Computed values

CuHgBeAlTe₄ (0 1 0) (#17) by r2SCAN+rVV10 (remark: may be polar) -> surface energy per unit area 0.8 J/m^2
Zn₁₂As₇Te₂ (5 1 1) (#8) by DFT-r2SCAN -> surface energy per unit area 0.5 J/m^2
YNi₃Cu₂ (0001) (#191), without spin polarization by DFT-r2SCAN -> surface energy per unit area 2.0 J/m^2
W₁₀Ge₁₀Si₉ (0 0 1) (#81) by DFT-r2SCAN -> surface energy per unit area 1.6 J/m^2
BeS (101̄4) (#160) by DFT-r2SCAN -> surface energy per unit area 0.7 J/m^2
CaMgSeS (R3m), (10-14) surface by r2SCAN+rVV10 -> surface energy per unit area 0.6 J/m^2
LaYRh₂ (0 0 1) (#38) by DFT-r2SCAN -> surface energy per unit area 0.9 J/m^2
AgAu4 (I4/m), (310) surface by DFT-r2SCAN -> surface energy per unit area 1.0 J/m^2
KBa₆CaBi₃Te₃ (213̄1) (#146) by r2SCAN+rVV10 (remark: may be polar) -> surface energy per unit area 0.6 J/m^2
ordered Ta₀.₅Nb₀.₅N (202̄1) (#186) by DFT-r2SCAN -> surface energy per unit area 2.7 J/m^2
BaCu₂O₂ (1 0 3) (#141) by DFT-r2SCAN -> surface energy per unit area 0.7 J/m^2
AgAuSe (1 1 1) (#12) by DFT-r2SCAN (remark: perhaps lowered by a distortion) -> surface energy per unit area 0.4 J/m^2
MnGa14SiAs16 (Cm), (010) surface by DFT-r2SCAN -> surface energy per unit area 0.7 J/m^2
Ca₄Sb₃ (1 1 0) (#220) by DFT-r2SCAN -> surface energy per unit area 0.7 J/m^2
AsTe (1 0 0) (#225) by r2SCAN+rVV10 -> surface energy per unit area 0.4 J/m^2
Tl₅Bi₃O (1 1 4) (#140) by r2SCAN+rVV10 (remark: perhaps lowered by a distortion) -> surface energy per unit area 0.3 J/m^2
Zr₄W₃Re₅ (2 0 1̄) (#6) by DFT-r2SCAN -> surface energy per unit area 3.1 J/m^2
Zn4PSeSCl (Pc), (110) surface by DFT-r2SCAN -> surface energy per unit area 0.3 J/m^2
Na₂TiO₃ (1 1 0) (#9) by DFT-r2SCAN (remark: may be polar) -> surface energy per unit area 0.7 J/m^2
KInP₂ (0 0 1) (#19) by DFT-r2SCAN -> surface energy per unit area 0.2 J/m^2
HgGa4As4Se (R3m), (11-23) surface by r2SCAN+rVV10 -> surface energy per unit area 0.8 J/m^2
Li₂Sr₄(O₂)₅ (2 0 1̄) (#14) by DFT-r2SCAN -> surface energy per unit area 0.5 J/m^2
Sr3P2O (R-3c), (10-14) surface by DFT-r2SCAN -> surface energy per unit area 0.6 J/m^2
ZrGaAlSi (0 0 1) (#119) by DFT-r2SCAN -> surface energy per unit area 1.1 J/m^2
Rb₁₃K₄CuC₁₈O₁₈N₁₈ (2 0 1̄) (#5) by DFT-r2SCAN -> surface energy per unit area 0.3 J/m^2
Tl₃CdCl₅ (0 0 1) (#12) by r2SCAN+rVV10 -> surface energy per unit area 0.3 J/m^2
Cu2CdGe4S10 (I-42d), (114) surface by DFT-r2SCAN (remark: may be polar) -> surface energy per unit area 0.6 J/m^2
RbAcSiO4 (Pnma), (101) surface by DFT-r2SCAN -> surface energy per unit area 0.8 J/m^2
Pd₄Sb (2 0 1̄) (#12) by DFT-r2SCAN -> surface energy per unit area 1.2 J/m^2
Sc2ZrS4 (I4/mmm), (100) surface by DFT-r2SCAN -> surface energy per unit area 0.6 J/m^2
Pt3GaSi5 (Imm2), (031) surface by DFT-r2SCAN -> surface energy per unit area 0.9 J/m^2
MAX-phase Hf₂SnN (101̄3) by DFT-r2SCAN -> surface energy per unit area 1.4 J/m^2